First-principles data

When monoclinic Na$_3$MgIr$_2$O$_6$ [C2/m] is calculated with DFT (r2SCAN), the net magnetic moment μ is 0.0 μB/atom.
When cubic PtAlSn [F$\bar{4}$3m] is calculated with DFT (r2SCAN), the average Bader volume of Pt is 30.6 Å^3, the average Bader volume of Al is 7.8 Å^3 and the average Bader volume of Sn is 20.2 Å^3.
We ran DFT (r2SCAN) on orthorhombic AgAu$_2$Zn$_3$ [Cmmm] and found that its ratio of absorption cross-section to particle volume for a small sphere suspended in water at wavelengths of 400 to 700 nm is 18 μm²/μm³ and its ratio of absorption cross-section to particle volume for a small sphere suspended in water at wavelengths of 700 to 1350 nm is 1.3 μm²/μm³.
We ran r2SCAN+rVV10 on Y8SbAs3Te4 [R-3m] and found that its atomic volume is 27 Å³/atom.
When hexagonal Ca$_3$PdAl$_3$Si$_2$ [P$\bar{6}$2m] is calculated with DFT (r2SCAN), the real permittivity ε′ at 633 nm is 9.8 and the dielectric loss factor ε″ at 633 nm wavelength is 22.
When CaYSc2Se4 [P2/m] is calculated with DFT (r2SCAN), the unscreened free-electron (Drude) plasma energy is 4.40 eV, the smallest eigenvalue of the unscreened plasma frequency tensor is 4.18 eV, the lowest bulk plasmon energy is 2.24 eV, the extent of the optically clear region above the plasmon energy is 0.00 eV, the −Re(ε)/Im(ε) at a wavelength of 633 nm is 0.77 and the solar-weighted absorptance of an optically thick sample is 46 %.
We ran r2SCAN+rVV10 on triclinic AgAuBr$_3$ [P$\bar{1}$] and found that its average Bader volume of Ag is 19.5 Å^3, its average Bader volume of Au is 22.3 Å^3 and its average Bader volume of Br is 31.3 Å^3.
We ran r2SCAN+rVV10 on β-cesium tin tribromide and found that its energy above hull (E$_{hull}$) is 1 meV per atom, its crystal binding energy relative to isolated atoms is 3.09 eV per atom, its mass density is 4.29 g/cm^3 and its spin-orbit-corrected formation energy per atom is -1.347 eV per atom.
When monoclinic La$_8$PdAl$_2$ [C2/m] is calculated with DFT (r2SCAN), the ħω_p is 2.25 eV, the rms band velocity at the Fermi level is 2.71 ×10⁵ m/s, the resistivity–mean free path product (ρλ) is 28.1 ×10⁻¹⁶ Ω m², the minimum unscreened plasma frequency is 1.98 eV, the largest intraband plasma frequency is 2.50 eV and the ρλ along the most favorable axis is 23.8 ×10⁻¹⁶ Ω m².
We ran r2SCAN shifted to the HSE06 gap on trigonal RbLiCrO$_4$ [P31c] and found that its E$_{onset}$ (direct absorption, α = 1/μm) is 4.50 eV, its calculated absorption onset relative to the band gap is 0.06 eV, its E$_{onset}$ (direct absorption, α = 10/μm) is 4.51 eV, its absorption coefficient at 589 nm from direct transitions is 0.00 per μm and its maximum theoretical PV efficiency for a 0.5-micrometer-thick absorber (direct absorption only) is 0.0 %.
We ran DFT (r2SCAN) on tetragonal Pd$_7$GeAs$_2$ [I4/mmm] and found that its ε$_2$^inter(3 eV) is 11 and its ε$_2$^inter(5 eV) is 6.2.
We ran DFT (r2SCAN) on Sr2ScPt4Sn3 [P-4m2] and found that its wavelength of the reflectance dip is 440 nm and its reflectance at the dip minimum is 41 %.
We ran r2SCAN shifted to the HSE06 gap+SOC on monoclinic Tl$_2$Ag$_2$HfTe$_4$ [C2/m] and found that its static refractive index n(0) is 3.80, its high-frequency dielectric constant ε$_∞$ is 14.4, its n(589 nm) is 4.27, its birefringence in the long-wavelength limit is 0.572, its optical birefringence at 589 nm is 0.378 and its E$_{onset}$ (direct absorption, α = 1/μm) is 0.59 eV.
We ran r2SCAN+U on NaYbMnO3 [Cmcm] and found that its effective mass of electrons is 45.00 m₀.
When rhombohedral K$_2$NaV$_3$F$_{12}$ [R$\bar{3}$] is calculated with hybrid DFT (HSE06), the calculated min. direct gap is 3.23 eV.
We ran DFT (r2SCAN) on tetragonal Hf$_2$TiPd$_9$ [P4/mmm] and found that its mean atoms-in-molecules (AIM) charge on Hf is 1.85 e, its mean atoms-in-molecules (AIM) charge on Ti is 1.56 e and its mean atoms-in-molecules (AIM) charge on Pd is -0.58 e.